According to DFT-HSE06, La8ZnGa16O35 (C2/m) has a mean atomic volume of 13.5 Å³ per atom.
According to DFT-r2SCAN, Sc5Hf2Ta3Os10 (I4/mmm) has a mean atomic volume of 16.3 Å³ per atom.
According to r²SCAN+U, rhombohedral WTeO6 (R-3, no. 148) has a mean atomic volume of 12.2 Å³ per atom.
According to DFT-PBEsol, rhombohedral Cs2Zr9C6Bi2Te2 (R-3, no. 148) has a mean atomic volume of 21.6 Å³ per atom.